First-principles data

## rhombohedral YOF (R-3m), interstitial Pd
hybrid DFT (HSE06) results
remark: a further charge may be stable; a lower state may be missing; the carriers may be the host's own; a charge may not be stable; this method missed its lab check
highest thermodynamically stable charge state: 4 e